Compound & Space group & Case & Functional & Remark & Result & experiment \\
\hline
O3-NaCoO2 & - & - & LDA (VWN) & - & reciprocal of the direction-averaged inverse hole effective mass 3.669 m₀ & - \\
GeSiC2 & P-6m2 & - & PBE+D3(BJ) & - & reciprocal of the direction-averaged inverse hole effective mass 0.528 m₀; G_VRH 54.53 GPa; Young's modulus (Voigt–Reuss–Hill average) 135.5 GPa; elastic constant C11 478.8 GPa; elastic constant C12 159.2 GPa & - \\
trigonal yttrium gallium nitride YGaN2 & P3m1, #156 & -1.5% biaxial strain in the (11-20) plane & GGA-PBEsol & doubtful & reciprocal of the direction-averaged inverse hole effective mass 2.095 m₀ & - \\
ZnTe & F-43m & - & GGA-PBEsol & - & reciprocal of the direction-averaged inverse hole effective mass 0.182 m₀; G_VRH 24.19 GPa; Young's modulus (Voigt–Reuss–Hill average) 62.61 GPa; elastic constant C11 71.63 GPa; elastic constant C12 40.26 GPa & hole mass = 0.6 m_e (zinc blende, single value), shear modulus = 23.5 GPa, Young's modulus = 61.1 GPa, C11 = 71.3 GPa (cubic), C12 = 40.7 GPa (300 K) \\